First-principles data

SrSnO2 (P4mm)
functional: DFT-PBE
harmonic mean of the directional hole effective masses: 0.632 m₀